Computed values

According to DFT-r2SCAN, substitutional O on the As site adjacent to substitutional C on the As site in B3 aluminum arsenide (charge 0, Cs symmetry, local vibrational mode: the highest of 12 found about its light atoms, mainly a stretch of Al-C) (remark: further local modes may be missing) has a harmonic isotopic shift Δν relative to ¹²C on ¹³C labeling of the defect's C atom of -21.7 1/cm.
At the DFT-r2SCAN level, a H interstitial defect adjacent to a H interstitial defect in CuAu-I ordered InGaAs2 [P-4m2] (In and Ga in alternate (001) planes (the real alloy is mostly random), charge 0, Cs symmetry, local vibrational mode: the 3rd highest of 4, mainly a rattling of the whole H2 molecule) shows a change in harmonic vibrational wavenumber upon substituting deuterium for both hydrogen atoms in the defect of -176.1 1/cm and a harmonic H/D frequency ratio with both H atoms of the defect replaced by D of 1.402.
According to DFT-r2SCAN, substitutional S on the O site adjacent to substitutional Na on the Zn site in B4 zinc oxide (charge +3, C1 but nearly Cs symmetry, local vibrational mode: the 4th highest of 6 found about its light atoms, mostly of atoms other than the defect's S, in a phonon gap) (remark: its lab check passed, but had no case like this; further local modes may be missing) has a Δω_harm (¹⁶O → ¹⁸O at a nearby O site) of -8.9 1/cm.
At the DFT-r2SCAN level, substitutional Li on the Hf site in monoclinic hafnium oxide [P21/c] (charge -1, C1 symmetry, local vibrational mode: the only one, mainly a stretch of O-O) (remark: its lab check passed, but had no case like this; may lie within the host's longitudinal optical band) shows a harmonic wavenumber shift Δν on substituting ¹⁸O for ¹⁶O at the defect's oxygen site of -23.6 1/cm and an isotopic shift in harmonic frequency on substituting ¹⁸O for ¹⁶O at a site 1.49 Å from the defect's O of -24.6 1/cm.